Simulation summary

orthorhombic Ga4As3Bi [Amm2, no. 38], Amm2 order by DFT-r2SCAN → computed band-gap energy 0.00 eV
Co5WSi4 [P4/mmm] by DFT-r2SCAN → V/N 10.9 A^3/atom
orthorhombic V3SnC (vanadium tin carbide) [Cmcm, no. 63] by PET-OMAD-S (machine-learned potential) → V/N 13.3 A^3/atom
rhombohedral intermetallic Ta3Ti3Ir2 [R32, no. 155], on the lattice of Zr3Ti3Ir2 by DFT-PBEsol → DOS within ~0.2 eV of E_F 0.831 states/eV per atom
Ag2SiTe3 [Imm2], -1.5% uniaxial strain along [100] by DFT-r2SCAN → a-axis lattice constant 4.301 Å, length of lattice vector b 13.08 Å, unit-cell parameter c 6.466 Å, density 5.720 g/cm3, average nearest-neighbor distance 2.609 Å, shortest Te nearest-neighbour distance 2.495 Å
Pt5Li4 [I4/mmm] by PET-OMat-S (machine-learned potential) → ΔE_f -0.46 eV per atom
NbMo3S3Se5 [P3m1], at 1 GPa by HSE06+D3(BJ) → DOS within ~0.4 eV of E_F 0.162 states/eV per atom
Mn2CoAl3 [P4/mmm] by PET-OMat-S (machine-learned potential) → ΔE_f -0.39 eV per atom
W3MoO12 [Pmmm], -1.6% biaxial strain in the (010) plane by DFT-r2SCAN → a-axis lattice constant 3.744 Å, length of lattice vector b 5.448 Å, unit-cell parameter c 10.59 Å, density 6.456 g/cm3, average nearest-neighbor distance 1.884 Å, shortest W nearest-neighbour distance 1.872 Å
Mo3Ru3Ga2 [R3m], +3% biaxial strain in the (0001) plane by PET-MAD-S 1.6 (machine-learned potential) → V/N 15.0 A^3/atom
cubic intermetallic NbMnNiAl [F-43m, no. 216] by DFT-HSE06 (remark: doubtful: a missing or small moment may come from starting with too little spin, or none) → DOS within ~0.2 eV of E_F 0.593 states/eV per atom, mean Fermi speed 3.459 10⁵ m/s, G_VRH 79.55 GPa, Hill Young's modulus E_H 210.9 GPa, single-crystal elastic constant C11 249.2 GPa, single-crystal elastic constant C12 177.4 GPa
rhombohedral Mg3Hg4Se2Te5 [R3m, no. 160] by DFT-r2SCAN → V/N 32.6 A^3/atom
triclinic SrCu2BiF8 (strontium copper bismuth fluoride) [P-1, no. 2] by DFT-PBEsol → V/N 14.3 A^3/atom
hexagonal intermetallic TiPd7 [P-6m2, no. 187] by PET-OMat-S (machine-learned potential) → single-crystal elastic constant C44 43.09 GPa, Voigt-Reuss-Hill Poisson ratio ν_VRH 0.360, isotropic aggregate V_P 4.746 km s⁻¹, v_t (polycrystal) 2.218 km s⁻¹, Debye temperature derived from elastic moduli 299.9 K
BaGa2P2O7 [R32] by DFT-r2SCAN (remark: doubtful: the cell's symmetry or starting geometry may have kept it from a lower structure) → harmonic mean of the directional hole effective masses 1.154 m0
rhombohedral germanium carbide (GeC) [R3m, no. 160] by LAK → computed band-gap energy 2.63 eV
tetragonal intermetallic Nb3MoRu2 [P4/mmm, no. 123], -1% biaxial strain in the (001) plane by revTPSS → DOS within ~0.2 eV of E_F 0.792 states/eV per atom
tetragonal InScB2N4 [I-42m, no. 121] by MACE-MPA-0 (machine-learned potential) → V/N 9.8 A^3/atom
trigonal Ba2Sc3GaO8 (barium scandium gallium oxide) [P3, no. 143] by DFT-PBEsol (remark: without LO-TO splitting) → top zone-centre optical mode 875 cm-1
tetragonal GaAl4N2As3 [I-4m2, no. 119] by DFT-PBEsol → V/N 17.2 A^3/atom
rhombohedral CaIn2PbCl6 (calcium indium lead chloride) [R3, no. 146] by DFT-HSE06 → computed band-gap energy 4.41 eV
monoclinic RbInP (rubidium indium phosphide) [C2/m, no. 12] by DFT-PBEsol → harmonic mean of the directional hole effective masses 0.487 m0, G_VRH 19.42 GPa, Hill Young's modulus E_H 47.53 GPa, Voigt-Reuss-Hill Poisson ratio ν_VRH 0.223, isotropic aggregate V_P 3.463 km s⁻¹
monoclinic ZrTa2SnSe8 (zirconium tantalum tin selenide) [P2/m, no. 10] by SCAN+rVV10 → V/N 24.7 A^3/atom
tetragonal intermetallic Y3Ru2In [P4/mmm, no. 123] by HSEsol → computed band-gap energy 0.00 eV